The (100) facet of N5Nb2Ta2Ti in #12 (t_film = 6.9 Å) was studied in DFT (PBEsol), where its electronic density of states near the Fermi level (within about 0.2 eV) equals 0.438 states/eV per atom.
CGeSi5Sn in #8 was studied in MACE-MPA-0 (machine-learned potential) (remark: doubtful: it relaxed to a cell whose proportions differ from the given one's by over 8%), where its isotropic shear modulus μ (Hill approximation) equals 26.97 GPa, its modulus of elasticity (Hill average) equals 70.42 GPa, its largest normal-mode wavenumber at the simulation cell's Brillouin-zone center equals 550.1 1/cm, its ΔH_mix relative to SnGe2Si5 (Cm) and SnC2Si5 (Cm) equals 122.0 meV atom⁻¹, its Poisson's ratio (Hill) equals 0.305 and its longitudinal wave velocity of the polycrystalline aggregate equals 5.087 km s⁻¹.
Within DFT (PBEsol), the (010) facet of BCoNi in #46 (t_film = 9.8 Å) is found to have a work function of 4.39 eV.
The (001) facet of cotunnite strontium difluoride (t_film = 11.1 Å) was studied in DFT (PBEsol), where its mean nearest-neighbour distance equals 2.408 angstrom, its vertical distance between the film's topmost and bottommost nuclei equals 9.777 angstrom and its minimum atomic pair distance r_min equals 2.374 angstrom.
Within DFT (PBEsol), a neutral magnesium vacancy (VMg) in MgCr2O4 (magnesium chromite) in #141 (periodic cell with 28 atoms) is found to have a total spin magnetic moment of the cell of 0.000 μB and a max. atomic spin moment ms of 2.171 μB.
Within revPBE, the (100) surface of WGeSi in I4mm (6.6 Å film) is found to have an electronic density of states near the Fermi level (within about 0.2 eV) of 0.764 states/eV per atom.
Within PET-OMat-S (machine-learned potential), CHfNTi in #123 is found to have a cell volume per atom of 11.1 Å³/atom.
The (11-20) surface of MgZnO2 in R-3m (7.5 Å film) was studied in r²SCAN+D3(BJ)-ATM, where its E_vac − E_VBM equals 4.88 eV.
An antimony substitutional on lead (SbPb) (site 3 of 3) in Pb6SeTe5 in #164 (1 of 18 replaced) was studied in r2SCAN meta-GGA, where its unit-cell parameter a equals 4.580 angstrom, its lattice parameter c equals 22.32 angstrom, its avg. dopant–NN distance (6 neighbors) equals 3.061 angstrom and its lattice volume change on a per-atom basis equals -0.580 %.
Within DFT (PBEsol), AlGaO12Sr4Ta2 in #83 is found to have an E_form of -3.01 eV per atom.
The (10-10) facet of wurtzite cadmium monoxide in #186 (t_film = 15.5 Å) was studied in PBE+D2, where its CBM depth below vacuum equals 5.32 eV.
Within r2SCAN meta-GGA, Cd substituting for In in ScCu2InO4 in P-3m1 (under -1% of biaxial strain in the (0001) plane, 1 in 4) is found to have an energy of substitution of 1.98 eV.